First-principles data

* Ti3Co5B2 (310) [P4/mbm, No. 127], terminated by Ti2Co2B2 over Ti and, on the other side, terminated by Ti over Ti and CoB: DFT (r2SCAN) surface energy averaged over both terminations 2.95 J m-2, average isotropic surface stress (positive = tensile) 2.1 N/m
* MnV3(PO4)4 [Pm], (011) surface, ending in O over O, P, 2 O and Mn and, on the other side, ending in O over O, P, 2 O and V: DFT (r2SCAN) surface energy averaged over both terminations 0.91 J m-2, average isotropic surface stress (positive = tensile) -1.2 N/m
* double perovskite Sr2MgReO6 (001), terminated by MgReO4 over Sr2O2 and, on the other side, terminated by Sr2O2 over MgReO4: DFT (r2SCAN) surface energy averaged over both terminations 1.32 J m-2, average isotropic surface stress (positive = tensile) 1.6 N/m
* CrTa2Se2S4 (0001) [R3m, No. 160], terminated by Se over Cr and, on the other side, terminated by S over Ta, S and S: r²SCAN+rVV10 surface energy averaged over both terminations 0.19 J m-2, E_cleav 23.2 meV Å⁻², average isotropic surface stress (positive = tensile) 0.0 N/m
* Hg4ZnTe5 (01-12) [R3m, No. 160], terminated by a half layer of Hg over Te, Hg, Te, Hg, Te, Hg and Te and, on the other side, terminated by a half layer of Hg over Te and Zn: r²SCAN+rVV10 surface energy averaged over both terminations 0.44 J m-2, average isotropic surface stress (positive = tensile) 0.2 N/m
* LaCo6Si4 (10-10) [P-6m2, No. 187], terminated by La over Co and, on the other side, terminated by 2 Co over Si, Si, 2 Co and Co: DFT (r2SCAN) surface energy averaged over both terminations 2.02 J m-2, average isotropic surface stress (positive = tensile) 0.9 N/m
* TbCu4Ag (100) [F-43m, No. 216], terminated by Ag over 2 Cu and, on the other side, terminated by 2 Cu over Tb: DFT (r2SCAN) surface energy averaged over both terminations 1.51 J m-2, average isotropic surface stress (positive = tensile) 0.9 N/m
* Ge2Sb2S5 (01-13) [P-3m1, No. 164], terminated by S over Ge2Sb2S and, on the other side, terminated by S over S: r²SCAN+rVV10 surface energy averaged over both terminations 0.22 J m-2, average isotropic surface stress (positive = tensile) 0.9 N/m
* Ce3Ni2B2N3 (103) [I4/mmm, No. 139], terminated by Ce over Ce and Ni and, on the other side, terminated by Ce over Ni: DFT (r2SCAN) surface energy averaged over both terminations 1.97 J m-2, average isotropic surface stress (positive = tensile) 0.0 N/m
* Ba2AgAuP2 [P-6m2], (10-11) surface, ending in half a plane of Ba over Ag and, on the other side, ending in half a plane of Ba over Au: r²SCAN+rVV10 surface energy averaged over both terminations 0.87 J m-2, average isotropic surface stress (positive = tensile) 0.1 N/m
* half-Heusler MgCuBi (111), terminated by a half layer of Mg over Bi and, on the other side, terminated by a half layer of Mg over Cu: DFT (r2SCAN) surface energy averaged over both terminations 0.82 J m-2, average isotropic surface stress (positive = tensile) 0.1 N/m
* LaRu4P12 [Im-3], (110) surface, ending in 2 P over Ru2P2 and, on the other side, ending in P over 2 P: DFT (r2SCAN) surface energy averaged over both terminations 1.57 J m-2, average isotropic surface stress (positive = tensile) -0.3 N/m
* Li2PtIn [F-43m], (111) surface, ending in Li over In and, on the other side, ending in Li over Pt: DFT (r2SCAN) surface energy averaged over both terminations 0.80 J m-2, average isotropic surface stress (positive = tensile) -0.3 N/m
* BaAg2VSe3S [P1], (100) surface, ending in Se over Ag and, on the other side, ending in Ba over S: r²SCAN+rVV10 surface energy averaged over both terminations 0.59 J m-2, average isotropic surface stress (positive = tensile) 0.1 N/m
* Sc2Nb (001) [C2/m, No. 12], terminated by Sc over Sc and, on the other side, terminated by ScNb over ScNb: DFT (r2SCAN) surface energy averaged over both terminations 1.62 J m-2, average isotropic surface stress (positive = tensile) 0.7 N/m
* SrLaRh4 (111) [F-43m, No. 216], terminated by Sr over 3 Rh and, on the other side, terminated by Rh over La: DFT (r2SCAN) surface energy averaged over both terminations 1.37 J m-2, average isotropic surface stress (positive = tensile) 3.3 N/m